Simulation summary

| Formula | Space group | Case | expt. | Functional | Calculated direct gap E_g,dir [eV] |
|---|---|---|---|---|---|
| Rh2O3 | Pbcn | - | Rh2O3 (III, Pbca): band gap 1.2 eV | vdW-DF2 | 0.774 |
| MgCdSTe | R3m | - | - | DFT-HSE06 | 1.213 |
| monoclinic Mg3S5SeZn3 (010) surface | #8 | slab thickness = 11.8 Å | - | DFT (LDA) | 2.371 |
| trigonal CaO6SnTe (11-20) surface | #149 | slab thickness = 10.6 Å | - | DFT-r2SCAN | 2.019 |
| tetragonal Br2K2ORb2 (100) surface | #139 | slab thickness = 10.3 Å | - | DFT-HSE06 | 2.049 |
| cubic intermetallic SrCaSn (110) surface | #216 | slab thickness = 16.3 Å | - | DFT-HSE06 | 0.867 |
| monoclinic ClNaO2 | #15 | - | - | r2SCAN+rVV10 | 2.863 |
| tetragonal Br2Cl4PdTl2 | #139 | - | - | HSEsol | 1.534 |